Computed values

amorphous InGaZnO4 of low density (5.53 g/cm³), O atom (bonded to 1 In and 3 Zn; 3.09 Å from the defect) at an O vacancy holding two H (charge 0; as two H on metals; the missing O was bonded to 1 Ga and 2 Zn; nearest metals Zn at 1.7 Å, Ga at 2.2 Å, Zn at 2.6 Å, Zn at 3.3 Å and Ga at 3.7 Å) / HSE06 on r2SCAN geometries (remark: such values missed their lab check; a learned potential made the glass; includes a lasting rearrangement of the glass) / ¹⁷O quadrupole coupling constant (C_Q) 2.15 MHz